Computed values

When V2AsO6 (space group Pc, No. 7) is calculated with r2SCAN+U, the heat of formation is -2.12 eV per atom.
We ran r2SCAN+rVV10 on Cu2AsF (space group P4122, No. 91) and found that its heat of formation is -0.32 eV per atom.
We ran r2SCAN meta-GGA on LaCu5Si (space group P-62m, No. 189) and found that its heat of formation is -0.19 eV per atom.
We ran r2SCAN+rVV10 on InBS3 (space group P61, No. 169) and found that its heat of formation is -0.61 eV per atom.